bare TiN(100) vs. amorphous SiO2 (4.1 OH nm⁻²), initial uptake of bis(tert-butylimido)bis(dimethylamido)molybdenum with no inhibitor, at 10 Pa precursor
functional: transition-state theory on r2SCAN+rVV10 (no better than guessing on published processes)
remark: this method missed its lab check on sticking probabilities; first steps on ideal surfaces, not a film's selectivity; one patch of a glass that a learned potential made; the slab has a lower form; this approach missed its lab check on selectivity; uptake on SiO2 may be too high; uptake on TiN(100) may be too high
log10 of the uptake rate on TiN(100) over that on SiO2 (150 °C): 0.0
log10 of the uptake rate on TiN(100) over that on SiO2 (250 °C): 0.0
log10 of the uptake rate on TiN(100) over that on SiO2 (350 °C): 0.0